amorphous HfO₂ with 6.7 OH per 100 Å² of surface, reaction O-H* + HfCl4 → O-HfCl3* + HCl at a full inhibitor layer of acetic acid (bound by AcOH + OH* → C2H3O2* + H2O; 6.7 per nm²), less one molecule per cell,, 1.19 nm² cell, gas at 10 Pa
functional: transition-state theory on r²SCAN+rVV10
remark: not checked against measurements; from a constrained structure, not a true saddle; one patch of a glass that a learned potential made; with estimated vibrations
Arrhenius activation energy Ea with the adsorbed state as initial state, T = 250 °C: 1.45 eV
log10(A / s⁻¹) for the reaction from the adsorbed state at 250 °C: 13.1
lg(k/s⁻¹) for the reaction starting from the adsorbed state, 250 °C: -0.9
lg of the reactive collision probability at the surface at 250 °C: -3.4